First-principles data

Crystal & System & Theory & Remark & Result \\
\hline
pristine Ag(111) & ordered monolayer of the phosphonic acid C11H23O3P (R-PO(OH)2 → RPO3H* + ½ H2, R = undec-10-enyl), 4.63 molecules per square nanometre, with 1 in the computational cell & optB88-vdW on rev-vdW-DF2 geometries & this kind of calculation missed its lab check; such changes were mostly too negative; noisy by about 0.05 eV & work function difference (coated minus uncoated) -0.43 eV \\
pristine Ti(0001) & ordered monolayer of the thiol C4H10S (R-SH → RS* + ½ H2, R = butyl), 4.49 molecules per square nanometre, with 1 in the computational cell & optB88-vdW on rev-vdW-DF2 geometries & this kind of calculation missed its lab check; r2SCAN+rVV10's magnetism here may be an artefact; such changes were mostly too negative; noisy by about 0.05 eV; without spin, though the layer may be magnetic & work function difference (coated minus uncoated) -1.92 eV \\
clean RuAl(110) & ordered monolayer of the alkyne C10H18 (R-C≡CH → RCC* + ½ H2, R = octyl), 3.99 molecules per square nanometre, with 1 in the computational cell & rev-vdW-DF2 & this kind of calculation missed its lab check; r2SCAN+rVV10's magnetism here may be an artefact; such changes were mostly too negative & work function difference (coated minus uncoated) -0.76 eV \\
pristine Au(111) & ordered monolayer of the amine C6H7N (R-NH2 → RNH2*, R = phenyl), 3.43 molecules per square nanometre, with 1 in the computational cell & BEEF-vdW on rev-vdW-DF2 geometries & this kind of calculation missed its lab check; such changes were mostly too negative; without the herringbone reconstruction & work function difference (coated minus uncoated) -1.42 eV \\
bare CoSi2(111), ending in a Si-Co-Si trilayer & ordered monolayer of the carboxylic acid C13H26O2 (R-COOH → RCOO* + ½ H2, R = dodecyl), 4.1 molecules per square nanometre, with 2 in the computational cell & BEEF-vdW on rev-vdW-DF2 geometries & this kind of calculation missed its lab check; such changes were mostly too negative & work function difference (coated minus uncoated) -2.55 eV \\
pristine Al(111) & ordered monolayer of the phosphonic acid C4H11O3P (R-PO(OH)2 → RPO3H* + ½ H2, R = butyl), 3.63 molecules per square nanometre, with 1 in the computational cell & r2SCAN+rVV10 on rev-vdW-DF2 geometries & this kind of calculation missed its lab check; such changes were mostly too negative; a thicker slab binds a little more weakly & work function difference (coated minus uncoated) -1.81 eV \\
clean AlN(10-10) & ordered monolayer of the phosphonic acid C11H25O3P (R-PO(OH)2 → RPO3H* + H*, R = undecyl, H* on a surface anion), 2.59 molecules per square nanometre, with 2 in the computational cell & optB88-vdW on rev-vdW-DF2 geometries & this kind of calculation missed its lab check; such changes were mostly too negative; protons moved, so the layer isn't quite the equation's product & vacuum level shift ΔE$_{vac}$ on coating, excluding band bending 1.65 eV \\
clean MgO(100) & ordered monolayer of the alcohol C4H10O (R-OH → RO* + H*, R = butyl, H* on a surface anion), 3.25 molecules per square nanometre, with 2 in the computational cell & optB88-vdW on rev-vdW-DF2 geometries & this kind of calculation missed its lab check; such changes were mostly too negative; protons moved, so the layer isn't quite the equation's product & vacuum level shift ΔE$_{vac}$ on coating, excluding band bending -0.05 eV \\